An ordered monolayer of the silanetriol C8H20O3Si (O-H* + R-Si(OH)3 → O-Si(OH)2R* + H2O, R = octyl) on hydroxylated α-Al2O3(1-102) with terminal and bridging OH densities of 4.1 and 4.1 nm⁻² respectively (grafting density 4.11 molecules/nm², 1 per simulation cell) was studied in rev-vdW-DF2 (remark: this kind of calculation missed its lab check; such tilts were far too large; the silanes aren't cross-linked; protons moved, so the layer isn't quite the equation's product), where its tilt of the tails from the surface normal equals 45 degrees.